Simulation summary

Pt2Pd7 [P-31m, #162]
functional: MACE-MPA-0 (machine-learned potential)
VRH shear modulus G: 53.32 GPa
E_Hill: 144.8 GPa
C11: 267.2 GPa
C12: 134.4 GPa
C13: 112.5 GPa
C33: 274.2 GPa